First-principles data

Q: What does SCAN give for ordered Ba1.5Sr0.5CdSb2 [Cm, No. 8] (remark: doubtful: it includes the strain energy of another functional's geometry)?
A: The energy of mixing from Ba2CdSb2 and Sr2CdSb2 in the Cmc21 structure is -9.658 meV/atom.